Simulation summary

With HSE06 on r2SCAN geometries, we obtain for vacancy-assisted Ti migration in hexagonal MoC [P-6m2, hexagonal] (substitutional on the Mo site, paired with V_Mo) (remark: not checked against measurements; a hybrid on so coarse a k-mesh is unreliable in a metal; activation energies built on it missed their lab check) an activation energy for migration within the (001) plane of 3.08 eV.
With RPBE on r2SCAN geometries, we obtain for Mg migration by the vacancy mechanism in TaB2 [P6/mmm] (on Ta's site, paired with a vacancy of Ta) (remark: not checked against measurements; a structure wasn't relaxed in its final electronic state; activation energies built on it missed their lab check) an activation energy for migration within the (001) plane of 6.22 eV, an upper bound on the migration barrier for three-dimensional diffusion of 8.18 eV and a peak energy of the highest impurity–vacancy exchange step, measured from the most strongly bound impurity–vacancy pair of 2.81 eV.
With RPBE, we obtain for diffusion of the substitutional Zr–Al-vacancy pair along the Σ3 (112)[1-10] STGB of CsCl-type IrAl (remark: not checked against measurements) a barrier height for diffusive migration along [1-10] of 2.91 eV, a barrier height for diffusive migration along [11-1] of 3.65 eV, a lowest-direction migration energy relative to bulk of -0.11 eV and a migration barrier in the easiest direction minus the bulk's, plus the segregation energy of -0.78 eV.
With HSE, we obtain for C migration by the vacancy mechanism in ZrSiO4 [I41/amd] (path: the lowest for long-range travel, on O's site, paired with a vacancy of O, charge -2) (remark: not checked against measurements) an activation energy for migration of 4.09 eV, a pressure derivative of the migration barrier, dE_m/dP of -10.8 Å3, a slope of migration energy vs. tensile biaxial strain in the (001) plane of 364 meV/% and a dE_m/dε (uniaxial stress ∥ [100], tensile ε > 0) of 174 meV/%.